Computed values

HSE06 predicts that gallium on the silicon site near the interface of a-SiO2 on a-InGaZnO4 (1.8 Å into the amorphous SiO2 from interface 2, at a site bonded to 4 O, Fermi level at the VBM of amorphous InGaZnO4, against α-Ga and Si) (remark: one site in one model; not converged with the cell's size; a hybrid's energy for a metal is a doubtful reference; not checked against measurements) has a formation energy of the +1 charge state of 4.15 eV, a formation energy of the 0 charge state of 5.08 eV and a formation energy of the -1 charge state of 5.90 eV. RPBE//rev-vdW-DF2 predicts that the CH3CHCHC adsorbate on Ir(100) (remark: the same calculation in rev-vdW-DF2 missed its lab check) has a reaction energy of formation from gaseous CH4 and gaseous H2 of 3.97 eV. r²SCAN predicts that F_i point defect near the interface of a-HfO2 on a-InGa3Zn2O8 (5.4 Å from interface 1 in a-InGa3Zn2O8, bonded to 1 Ga for q = +1 and to 2 Zn for q = -1, EF at the VBM of a-InGa3Zn2O8, relative to F2 molecules) (remark: one site in one model; includes a wider rearrangement of the stack; the defect moves or rebonds away from this site; not checked against measurements) has a formation energy of the +1 charge state of -2.31 eV. HISS gives H at an interstitial site near the interface between the WS2 monolayer and its amorphous HfO2 overlayer (0.4 Å into the monolayer WS2 from interface 2, bonded to 1 O at charge +1, bonded to 1 Hf at charge -1, Fermi level at the VBM of monolayer WS2, against H2 molecules) (remark: one site in one model; not checked against measurements) a formation energy of the 0 charge state of 1.95 eV and a formation energy of the -1 charge state of 3.27 eV. rev-vdW-DF2 gives Al(CH3)Cp adsorbed on Al-terminated D023-ZrAl3(110) (remark: this method missed its lab check; some starts fell apart, so it may be short-lived) a formation energy, ΔE_form, using solid Al, CH4 gas and H2 gas as references of 5.28 eV. HISS predicts that interstitial H near the GeO2/Ge(110) interface (1.3 Å into the amorphous GeO2 from interface 2, bonded to 1 O at charge +1, bonded to 1 O at charge -1, Fermi level at the VBM of Ge, against H2 molecules) (remark: one site in one model; not checked against measurements) has a formation energy of the +1 charge state of -0.32 eV. HSE06 gives V_O in a-In-Zn-O (In:Zn = 1:1) (O environment 3In + 1Zn, 5-site mean, EF at the conduction band edge, with respect to ½O2) (remark: a learned potential made the glass; not checked against measurements) an energy required to form the defect in charge state +2 of 2.27 eV. HSE06 predicts that V_Ge near the interface of HfO2/SiO2 on Si0.5Ge0.5(001) strained to Si (1.7 Å into the Si0.5Ge0.5 from interface 1, the upper (001) face of Si0.5Ge0.5 against SiO2, at a site bonded to 4 Si, Fermi level at the VBM of Si0.5Ge0.5, against Ge) (remark: one site in one model; a nearby site is lower; a lower state of another sort isn't counted; includes a wider rearrangement of the stack; not converged with the cell's size; not checked against measurements) has a formation energy of the -2 charge state of 4.00 eV. r²SCAN gives F on O's site in amorphous Ga-Zn oxide (Ga:Zn = 1:1) (at an O site originally bonded to Ga at 1.85 Å, Ga at 1.86 Å, Ga at 1.87 Å, Fermi level at the conduction band minimum, against ½F2 and ½O2) (remark: a learned potential made the glass; not checked against measurements; one site in one model; the ion has left its site, so it's more like an interstitial near a neutral vacancy; includes a lasting rearrangement of the glass) an energy required to form the defect in charge state -1 of 0.75 eV. r2SCAN+rVV10//rev-vdW-DF2 gives CH2OH coadsorbed with acac on Mo(321) (acac preadsorbed at 1.8 nm⁻²) (1.67 nm² cell, acac: acetylacetonate) (remark: the same calculation in rev-vdW-DF2 missed its lab check on clean surfaces; the layer has a lower arrangement that the search missed) a ΔE_form with CH4, H2O and H2 gases as the energy reference of 0.31 eV. r2SCAN+rVV10//rev-vdW-DF2 predicts that HCOO adsorbed at Ru(0001) with 1.3 nm⁻² of pre-adsorbed chd (1.59 nm² cell, chd: 1,3-cyclohexadiene) (remark: the same calculation in rev-vdW-DF2 missed its lab check on clean surfaces; the search may have missed a lower arrangement of the layer) has a ΔE_form with H2O, CH4 and H2 gases as the energy reference of 0.62 eV. RPBE//rev-vdW-DF2 predicts that HfH(NH2) adsorbed on Hf/N-terminated HfN(100) (remark: the same calculation in rev-vdW-DF2 missed its lab check) has a reaction energy for formation from Hf(s) and NH3(g) of -0.52 eV. HSE06 predicts that F occupying the oxygen site in amorphous 2:3:1 In-Ga-Zn oxide (O site, originally CN = 3 with r(O–Ga) = 1.86, 1.87 Å and r(O–In) = 2.30 Å, EC − EF = 0, w.r.t. ½F2 and ½O2) (remark: a learned potential made the glass; not checked against measurements; one site in one model; includes a lasting rearrangement of the glass) has an energy required to form the defect in charge state +1 of -0.73 eV. HSE06 (relaxed in HSE06) gives O interstitial in an amorphous Ga-Zn mixed oxide (Ga:Zn = 1:2 by moles of metal) (site stable as a peroxide at charge 0, O coordinated by Ga (1.94 Å) and Ga (1.94 Å), its partner O by Zn (2.05 Å) and Zn (2.06 Å), with EF at the CBM and the chemical potential taken from ½O2) (remark: a learned potential made the glass; not checked against measurements, and a related check on crystals missed; one site in one model; a lower form exists; includes a lasting rearrangement of the glass) an energy required to form the defect in charge state -2 of -2.09 eV. r2SCAN+rVV10//rev-vdW-DF2 predicts that SiCl2N(CH3)2 on a ScSi(010) surface terminated by both Sc and Si atoms (indexed with c < a < b) (remark: the same calculation in rev-vdW-DF2 missed its lab check; some starts fell apart, so it may be short-lived) has a ΔEf (references: CH4(g), NH3(g), SiH4(g), HCl(g), H2(g)) of -2.33 eV. rev-vdW-DF2 gives the CCHCHO adsorbate on Pt(111) (remark: this method missed its lab check) a ΔE_form with CH4, H2O and H2 gases as the energy reference of 3.64 eV. r2SCAN+rVV10//rev-vdW-DF2 predicts that Co/Si-terminated CoSi2(110) with adsorbed CH3CNC(CH2)CH2 (remark: the same calculation in rev-vdW-DF2 missed its lab check; the surface itself rearranges) has a ΔE_form with CH4, NH3 and H2 gases as the energy reference of 4.93 eV. r2SCAN+rVV10//rev-vdW-DF2 gives H(ads) on Rh(111) carrying 1.3 preadsorbed hfac ligands per square nanometre (1.57 nm² cell, hfac: hexafluoroacetylacetonate) (remark: the same calculation in rev-vdW-DF2 missed its lab check on clean surfaces; the slab's lower magnetic state isn't used) a H2(g)-referenced formation energy of -0.61 eV. HISS gives an H interstitial near where Al2SiO5 meets the (0001) face of GaN (0.3 Å into the GaN from interface 2, the N face, (000-1), of GaN against Al2SiO5, bonded to 1 N at charge +1, bonded to 1 Si at charge -1, Fermi level at the VBM of GaN, against H2 molecules) (remark: one site in one model; the H stays a proton, with its electrons on the stack's own atoms; not checked against measurements) a formation energy of the 0 charge state of 1.51 eV. RPBE//rev-vdW-DF2 predicts that atomic Ta adsorbed on Si-terminated TaSi2(10-12) precovered with 2.6 SiCl per nm² (1.53 nm² cell) (remark: the same calculation in rev-vdW-DF2 missed its lab check on clean surfaces) has a formation energy, Ta(s) reference of 0.44 eV and an adsorption energy relative to that on the clean surface (positive = destabilized) of -0.30 eV. rev-vdW-DF2 predicts that SiHI2 adsorbed on Si-terminated MnP-type RhSi(011) (axes b < a < c) precovered with 4.4 CH2CHCH2 per nm² (1.58 nm² cell) (remark: this method missed its lab check on clean surfaces; the layer rearranges into a higher form than its reference, and a lower one may exist) has a ΔE_form with HI, SiH4 and H2 gases as the energy reference of -2.12 eV. HISS predicts that W_Si near the Si4O5N2/Si(001) interface (1.4 Å into the amorphous Si4O5N2 from interface 2, at a site bonded to 1 N + 3 O, Fermi level at the VBM of Si, against bcc W and Si) (remark: one site in one model; includes a wider rearrangement of the stack; a hybrid's energy for a metal is a doubtful reference; not checked against measurements) has a formation energy of the +2 charge state of 5.46 eV. rev-vdW-DF2 predicts that NH on Al/Co-terminated CoAl(110) with 14.3 preadsorbed Al atoms/nm² (supercell area of 0.91 nm²) (remark: this method missed its lab check on clean surfaces) has a reaction energy of formation from gaseous NH3 and gaseous H2 of -1.30 eV and an adsorption energy relative to that on the clean surface (positive = destabilized) of -0.80 eV. r²SCAN gives O_i at the SiO2/GaN interface for both polarities of GaN (5.1 Å into the GaN from interface 2, the N face, (000-1), of GaN against SiO2, bonded to 4 Ga at charge +2, bonded to 3 Ga at charge -2, Fermi level at the VBM of GaN, against O2 molecules) (remark: one site in one model; not checked against measurements) a formation energy of the 0 charge state of 1.58 eV, a formation energy of the -1 charge state of 4.28 eV and a formation energy of the -2 charge state of 5.95 eV. optB88-vdW//rev-vdW-DF2 gives Al/Ru-terminated RuAl(110) with adsorbed COOH (remark: the same calculation in rev-vdW-DF2 missed its lab check) a ΔE_form with H2O, CH4 and H2 gases as the energy reference of 0.91 eV. HISS gives a V_O filled by one H in amorphous Ga-Sn-O, Ga:Sn = 1:1 (mean over sites, Fermi level at the conduction band minimum, against ½O2 and ½H2) (remark: a learned potential made the glass; not checked against measurements; some of its traps are shallow in r2SCAN, and may ionise in a larger cell; at some sites another trap is over 1 eV lower) an energy required to form the defect in charge state -1 of 4.32 eV. r²SCAN gives oxygen interstitial defect in amorphous In-Ga-Zn oxide of metal composition In:Ga:Zn = 3:1:2 (at a site where it rests at charge 0 as a peroxide ion, with O bonded to Ga at 1.86 Å, In at 2.27 Å, and O bonded to Zn at 2.02 Å, In at 2.32 Å, Fermi level at the conduction band minimum, against ½O2) (remark: a learned potential made the glass; not checked against measurements, and a related check on crystals missed; a single hole may be bound too weakly; one site in one model) an energy required to form the defect in charge state -1 of 0.29 eV. r2SCAN+rVV10//rev-vdW-DF2 predicts that Ni(CH2CHCH2)(CH2CHCH) adsorbed on the (100) facet of NiAl with Al as the terminating layer (remark: the same calculation in rev-vdW-DF2 missed its lab check) has a formation energy, ΔE_form, using solid Ni, CH4 gas and H2 gas as references of 3.88 eV. HISS predicts that a silicon monovacancy near the interface of HfO2 with the (001) face of silicon (0.3 Å into the Si from interface 2, the lower (001) face of Si against HfO2, at a site bonded to 2 O + 2 Si, Fermi level at the VBM of Si, against Si) (remark: one site in one model; includes a wider rearrangement of the stack; not converged with the cell's size; not checked against measurements) has a formation energy of the -2 charge state of 4.60 eV. r²SCAN gives interstitial O near the SiO2/Si(111) interface (2.8 Å into the Si from interface 1, bonded to 2 Si at charge 0, Fermi level at the VBM of Si, against O2 molecules) (remark: one site in one model; not checked against measurements) a formation energy of the 0 charge state of -3.01 eV. HISS predicts that N on O's site near the interface of amorphous Al2O3 on amorphous InGaZnO4 (0.4 Å into the amorphous Al2O3 from interface 2, at a site bonded to 2 Al + 2 In, Fermi level at the VBM of amorphous InGaZnO4, against N2 molecules and O2 molecules) (remark: one site in one model; includes a wider rearrangement of the stack; not checked against measurements) has a formation energy of the +2 charge state of -0.08 eV and a formation energy of the +1 charge state of 2.83 eV. r²SCAN predicts that the oxygen vacancy near the interface between Al2O3 and As-terminated GaAs(001) (5.9 Å into the amorphous Al2O3 from interface 1, the upper As-terminated (001) face of GaAs against Al2O3, at a site bonded to 3 Al, Fermi level at the VBM of GaAs, against O2 molecules) (remark: one site in one model; not checked against measurements) has a formation energy of the 0 charge state of 6.58 eV.